First-principles data

crystal & case & method & shortest bond length Ga-As [Å] & longest bond length Ga-As [Å] & bond length Ga-O (to the adsorbate) [Å] \\
\hline
bare GaAs(110) & surface Ga atom (bonded to 3 As, and to O of the adsorbate; 0.5 Å below the adsorbate-free surface's top heavy atom; one of 2 alike) beside intact adsorbed MoO2Cl2, coverage 0.74 per nm² & r2SCAN+rVV10 & 2.43 & 2.46 & 2.14 \\